HSE gives In3 Li2 Na1 S3 Se3 (I2<sub>1</sub>2<sub>1</sub>2<sub>1</sub>) an electron complexity factor (HSE06) of 0.9, a minimum eigenvalue of the electron effective mass tensor at the HSE06 level of 0.28 mₑ, a maximum eigenvalue of the electron effective mass tensor at the HSE06 level of 0.30 mₑ, a minimum vertical separation between the two lowest conduction bands near the CBM (HSE06) of 0.71 eV, an assured HSE06 conduction-band complexity factor of 0.9 and an assured DOS mass m<sub>d</sub>* for electrons from HSE06 of 0.28 mₑ.

HSE gives KNbSe2 (P63/mmc) an electron complexity factor (HSE06) of 8.3, a minimum eigenvalue of the electron effective mass tensor at the HSE06 level of 0.51 mₑ, a maximum eigenvalue of the electron effective mass tensor at the HSE06 level of 1.03 mₑ, a minimum vertical separation between the two lowest conduction bands near the CBM (HSE06) of 0.02 eV, an assured HSE06 conduction-band complexity factor of 6.9 and an assured DOS mass m<sub>d</sub>* for electrons from HSE06 of 2.11 mₑ.

HSE gives Ba1 Na1 P1 (P-62m) an electron complexity factor (HSE06) of 1, a minimum eigenvalue of the electron effective mass tensor at the HSE06 level of 0.24 mₑ, a maximum eigenvalue of the electron effective mass tensor at the HSE06 level of 0.57 mₑ, a minimum vertical separation between the two lowest conduction bands near the CBM (HSE06) of 0.40 eV, an assured HSE06 conduction-band complexity factor of 1 and an assured DOS mass m<sub>d</sub>* for electrons from HSE06 of 0.38 mₑ.

HSE predicts that Ge2 Se1 Zn1 (R3m) has an electron complexity factor (HSE06) of 3, a minimum eigenvalue of the electron effective mass tensor at the HSE06 level of 0.19 mₑ, a maximum eigenvalue of the electron effective mass tensor at the HSE06 level of 0.26 mₑ, a minimum vertical separation between the two lowest conduction bands near the CBM (HSE06) of 1 eV, an assured HSE06 conduction-band complexity factor of 3 and an assured DOS mass m<sub>d</sub>* for electrons from HSE06 of 0.48 mₑ.